At the RPBE//rev-vdW-DF2 level, the reaction MoCp(CO)2(NO)(g) + 3/2 O2(g) → Mo(s) + HCN(g) + 6 CO(g) + 2 H2(g) (remark: this method missed its lab check, putting depositions too far uphill) shows a ΔE_rxn (electronic) of -0.06 eV, a ΔG at 200 °C with each gas at 1 bar of -5.38 eV, a ΔG at 300 °C with each gas at 1 bar of -6.34 eV and a ΔG at 400 °C with each gas at 1 bar of -7.29 eV.
At the optB88-vdW//rev-vdW-DF2 level, the reaction Ru(CH2CHCH2)2(cod)(g) + 7 N2H4(g) → Ru(s) + 14 HCN(g) + 18 H2(g) (cod: 1,5-cyclooctadiene) (remark: this method missed its lab check, putting depositions too far uphill) shows a ΔE_rxn (electronic) of 15.68 eV, a ΔG at 200 °C with each gas at 1 bar of -5.51 eV, a ΔG at 300 °C with each gas at 1 bar of -8.92 eV and a ΔG at 400 °C with each gas at 1 bar of -12.38 eV.
At the r²SCAN+rVV10//rev-vdW-DF2 level, the reaction Rh(C2H4)2(acac)(g) + 3/2 N2H4(g) → Rh(s) + 2 C2H4(g) + 3 HCN(g) + 2 CO(g) + 5 H2(g) (acac: acetylacetonate) (remark: this method missed its lab check, putting depositions too far uphill) shows a ΔE_rxn (electronic) of 7.91 eV, a ΔG at 200 °C with each gas at 1 bar of -0.10 eV, a ΔG at 300 °C with each gas at 1 bar of -1.45 eV and a ΔG at 400 °C with each gas at 1 bar of -2.81 eV.
At the rev-vdW-DF2 level, the reaction Ir(acac)3(g) + 24 H2O(g) → Ir(s) + 15 CO2(g) + 69/2 H2(g) (acac: acetylacetonate) (remark: this method missed its lab check, putting depositions too far uphill) shows a ΔE_rxn (electronic) of 12.47 eV, a ΔG at 200 °C with each gas at 1 bar of -7.05 eV, a ΔG at 300 °C with each gas at 1 bar of -9.79 eV and a ΔG at 400 °C with each gas at 1 bar of -12.63 eV.